We ran r²SCAN+rVV10 on Li₃IBr₂ (#44) and found that its conduction-band effective mass is 0.40 m_0.
When Cs2RbCaF5 (Immm) is calculated with r²SCAN, the conduction-band effective mass is 0.53 m_0.